DFT results

According to r²SCAN+rVV10, Pm-3m Pd<sub>3</sub>Sn(100) grown on P4mm BaTiO<sub>3</sub>(100) (remark: this method failed a lab check: work of separation) has a W<sub>sep</sub> of 1.83 J/m². According to r²SCAN+rVV10, Fm-3m ScB<sub>12</sub>(111) grown on Pnma GeS(100), coincidence cell 2 (remark: this method failed a lab check: work of separation) has a W<sub>sep</sub> of 1.37 J/m².